First-principles data

orthorhombic perovskite NbO3Sr, O interstitial / r2SCAN / excess volume of the cell with one added O atom over the pristine cell: 0.5 Å³ / ΔM_tot of the cell on adding one O atom: 0.00 μ_B